DFT results

Formula  Space group  Case  Theory  Result
Ho4BS3  Cmmm, no. 65  -  DFT (r2SCAN)  E_f -1.90 eV atom⁻¹
Ca2Al3Si  P6/mmm, no. 191  (20-21) surface plane  DFT (r2SCAN)  electron work function 3.93 eV
elpasolite CLYC  Fm-3m, no. 225  -  r²SCAN+rVV10  bulk modulus 26 GPa
Mn3Fe4  I4/mmm, no. 139  (107) surface plane  DFT (r2SCAN)  E_surf 2.21 J/m^2